Crystal, Symmetry, System, Functional, Bandgap of the input band structure (HSE06 with SOC) [eV]
triclinic ScAu3O6, No. 2, "temperature: 900, bands: hse06, carriers: electrons, doping: 19", r2SCAN's bands fitted to HSE06's (with spin-orbit coupling), 2.52
monoclinic Ga2InRu, No. 14, "temperature: 300, bands: hse06, carriers: holes, doping: 19", r2SCAN's bands fitted to HSE06's (with spin-orbit coupling), 0.67
monoclinic TeSe2, No. 13, "temperature: 300, bands: hse06, carriers: holes, doping: 19", r2SCAN's bands fitted to HSE06's (with spin-orbit coupling), 1.36
rhombohedral GeSb2Te, No. 160, "temperature: 600, bands: hse06, carriers: electrons, doping: 19", r2SCAN's bands fitted to HSE06's (with spin-orbit coupling), 0.12
rhombohedral UBi6O12, No. 148, "temperature: 900, bands: hse06, carriers: electrons, doping: 19", r2SCAN's bands fitted to HSE06's (with spin-orbit coupling), 3.01
Pb4S7, C2, "temperature: 300, bands: hse06, carriers: holes, doping: 19", r2SCAN's bands fitted to HSE06's (with spin-orbit coupling), 1.23
orthorhombic PtRh3Y3LaSbTe3, No. 38, "temperature: 600, bands: hse06, carriers: holes, doping: 19", r2SCAN's bands fitted to HSE06's (with spin-orbit coupling), 0.76
monoclinic In4Se5, No. 5, "temperature: 600, bands: hse06, carriers: electrons, doping: 19", r2SCAN's bands fitted to HSE06's (with spin-orbit coupling), 1.01
rhombohedral CdGe6Te7, No. 160, -, r2SCAN's bands fitted to HSE06's (with spin-orbit coupling), 0.82
tetragonal Cd2GeTe4, No. 82, "temperature: 600, bands: hse06, carriers: electrons, doping: 19", r2SCAN's bands fitted to HSE06's (with spin-orbit coupling), 1.02
monoclinic PbS3, No. 11, -, r2SCAN's bands fitted to HSE06's (with spin-orbit coupling), 0.43
Ag2MgSiTe4, I-4, "temperature: 600, bands: hse06, carriers: electrons, doping: 19", r2SCAN's bands fitted to HSE06's (with spin-orbit coupling), 1.59
ilmenite-type VCuO3, No. 148, -, r2SCAN's bands fitted to HSE06's (with spin-orbit coupling), 1.70
monoclinic ScBiTe3, No. 15, "temperature: 600, bands: hse06, carriers: holes, doping: 19", r2SCAN's bands fitted to HSE06's (with spin-orbit coupling), 0.62
cubic TlAuTi, No. 216, "temperature: 600, bands: hse06, carriers: electrons, doping: 19", r2SCAN's bands fitted to HSE06's (with spin-orbit coupling), 0.54
monoclinic Zn3HgSb8, No. 4, "temperature: 600, bands: hse06, carriers: electrons, doping: 19", r2SCAN's bands fitted to HSE06's (with spin-orbit coupling), 0.91
orthorhombic In3TlS3, No. 58, "temperature: 600, bands: hse06, carriers: holes, doping: 19", r2SCAN's bands fitted to HSE06's (with spin-orbit coupling), 1.39
rhombohedral Cd5Mg3Se16, No. 148, "temperature: 600, bands: hse06, carriers: holes, doping: 19", r2SCAN's bands fitted to HSE06's (with spin-orbit coupling), 1.83
trigonal Ge3TeSe2, No. 156, "temperature: 600, bands: hse06, carriers: electrons, doping: 19", r2SCAN's bands fitted to HSE06's (with spin-orbit coupling), 0.56
monoclinic In4S3, No. 12, "temperature: 900, bands: hse06, carriers: holes, doping: 19", r2SCAN's bands fitted to HSE06's (with spin-orbit coupling), 1.71
cubic Ga12ZnRb4Sb4P6, No. 217, "temperature: 600, bands: hse06, carriers: electrons, doping: 19", r2SCAN's bands fitted to HSE06's (with spin-orbit coupling), 1.39
YBiO4, P2/c, -, r2SCAN's bands fitted to HSE06's (with spin-orbit coupling), 2.20
CdSbAs, I212121, "temperature: 600, bands: hse06, carriers: holes, doping: 19", r2SCAN's bands fitted to HSE06's (with spin-orbit coupling), 0.47
2H-TaLiSe2, -, "temperature: 300, bands: hse06, carriers: holes, doping: 19", r2SCAN's bands fitted to HSE06's (with spin-orbit coupling), 1.09
monoclinic Sn3S4, No. 12, -, r2SCAN's bands fitted to HSE06's (with spin-orbit coupling), 0.73
tetragonal Cu4AgYO8, No. 82, "temperature: 900, bands: hse06, carriers: electrons, doping: 19", r2SCAN's bands fitted to HSE06's (with spin-orbit coupling), 1.22
K2InGaSn4, Cc, "temperature: 600, bands: hse06, carriers: holes, doping: 19", r2SCAN's bands fitted to HSE06's (with spin-orbit coupling), 0.77
tetragonal SnGaCuTe4, No. 82, "temperature: 600, bands: hse06, carriers: electrons, doping: 19", r2SCAN's bands fitted to HSE06's (with spin-orbit coupling), 0.74
monoclinic mercurous tungstate (Hg2WO4), No. 15, "temperature: 600, bands: hse06, carriers: holes, doping: 19", r2SCAN's bands fitted to HSE06's (with spin-orbit coupling), 2.76
triclinic Hg3MgAs16, No. 2, -, r2SCAN's bands fitted to HSE06's (with spin-orbit coupling), 0.78
monoclinic Se8S, No. 13, "temperature: 600, bands: hse06, carriers: electrons, doping: 19", r2SCAN's bands fitted to HSE06's (with spin-orbit coupling), 1.55
cubic copper vanadium telluride (Cu3VTe4), No. 215, "temperature: 600, bands: hse06, carriers: holes, doping: 19", r2SCAN's bands fitted to HSE06's (with spin-orbit coupling), 1.14